* CuFe2Rh3S8 [R3m]: DFT-r2SCAN mean Bader basin volume (Cu) 13.6 Å³, mean Bader basin volume (Fe) 11.2 Å³, mean Bader basin volume (Rh) 13.8 Å³, mean Bader basin volume (S) 20.1 Å³
* Cd$_{2}$Cs$_{6}$O$_{5}$ [Cm]: r²SCAN+rVV10 electron mass (at 11° from [101]) 0.38 m_e, electron mass (along b) 0.45 m_e, electron mass (at 10° from [10−1]) 0.61 m_e
* CoF$_{6}$Hf [R-3]: DFT-HSE06 calculated band gap 5.21 eV
* KNd(SO4)2 [P21/c]: DFT-r2SCAN hole mass (along c) 7.6 m_e, hole mass (along b) 18 m_e